DFT results

r²SCAN+rVV10 predicts that LiClO₄·3H₂O [P6₃mc] has a mean Li on-site force constant of 64 N/m, a mean H on-site force constant of 288 N/m, a mean Cl on-site force constant of 1310 N/m and a mean O on-site force constant of 454 N/m. r²SCAN+U+rVV10 gives Al₂TiBr₈ [Pnnm] (absolute temperature 300 K) a median phonon MFP for thermal transport of 8.5 nm, a median group velocity of heat-carrying phonons of 1.3 km/s and a τ_median of heat-conducting phonons of 5.5 ps.